{"formula": "ZnSiAsP", "sg": "I212121", "xc": "HSE06 hybrid DFT", "calculated minimum vertical gap between the valence and conduction bands [eV]": 1.86}
{"formula": "BiNb3O9", "sg": "Pc", "xc": "HSE06 hybrid DFT", "calculated minimum vertical gap between the valence and conduction bands [eV]": 4.13, "calculated band gap in the presence of spin-orbit coupling [eV]": 4.04, "crystal density [g/cm^3]": 6.23, "energy above the lowest-energy combination of other phases [meV per atom]": 20}
{"formula": "LiMgBS3", "sg": "Cc", "xc": "HSEsol", "calculated minimum vertical gap between the valence and conduction bands [eV]": 3.74, "crystal density [g/cm^3]": 2.02, "energy above the lowest-energy combination of other phases [meV per atom]": 112}
{"formula": "ZnGaON", "sg": "P3m1", "xc": "HSE06 hybrid DFT", "calculated minimum vertical gap between the valence and conduction bands [eV]": 2.36, "crystal density [g/cm^3]": 5.89}
{"formula": "LiAg3Si2O6", "sg": "P21", "xc": "HSE06 hybrid DFT", "calculated minimum vertical gap between the valence and conduction bands [eV]": 2.79}
{"formula": "ZrSnO4", "sg": "R-3m", "xc": "HSE06 hybrid DFT", "calculated minimum vertical gap between the valence and conduction bands [eV]": 3.75, "calculated band gap in the presence of spin-orbit coupling [eV]": 3.65}
{"formula": "MgThSe3", "sg": "Cmcm", "xc": "HSE06 hybrid DFT", "calculated minimum vertical gap between the valence and conduction bands [eV]": 1.87, "calculated band gap in the presence of spin-orbit coupling [eV]": 1.43}
{"formula": "lead cyanamide (PbCN2)", "sg": "R-3m", "xc": "HSE06 hybrid DFT", "calculated minimum vertical gap between the valence and conduction bands [eV]": 3.11}
{"formula": "δ-aluminum oxyhydroxide", "sg": "Pmn21", "xc": "HSE06 hybrid DFT", "calculated minimum vertical gap between the valence and conduction bands [eV]": 7.86}
{"formula": "Li5SbO5", "sg": "C2/m", "xc": "PBE0", "calculated minimum vertical gap between the valence and conduction bands [eV]": 6.16, "crystal density [g/cm^3]": 3.71, "energy above the lowest-energy combination of other phases [meV per atom]": -20}
{"formula": "Na2GeS3", "sg": "P21/c", "xc": "HSE06 hybrid DFT", "calculated minimum vertical gap between the valence and conduction bands [eV]": 3.64}
{"formula": "YTiRuO6", "sg": "P21/c", "xc": "HSE06 hybrid DFT", "calculated minimum vertical gap between the valence and conduction bands [eV]": 2.41, "calculated band gap in the presence of spin-orbit coupling [eV]": 2.36}
{"formula": "BaAu2SiSe4", "sg": "I222", "xc": "HSE06 hybrid DFT", "calculated minimum vertical gap between the valence and conduction bands [eV]": 1.55}
{"formula": "Nd2Zr3O9", "sg": "P-1", "xc": "HSE06 hybrid DFT", "remark": "4f levels left out", "calculated minimum vertical gap between the valence and conduction bands [eV]": 5.35, "calculated band gap in the presence of spin-orbit coupling [eV]": 5.20}
{"formula": "BaThO3", "sg": "Pnma", "xc": "HSE06 hybrid DFT", "calculated minimum vertical gap between the valence and conduction bands [eV]": 5.55, "crystal density [g/cm^3]": 7.64, "energy above the lowest-energy combination of other phases [meV per atom]": 12, "experimental value": "BaThO3 (phase not stated): density 7.66 g/cm³ (given as specific gravity)"}
{"formula": "Al4Si3O12", "sg": "Pnma", "xc": "HSE06 hybrid DFT", "calculated minimum vertical gap between the valence and conduction bands [eV]": 6.42}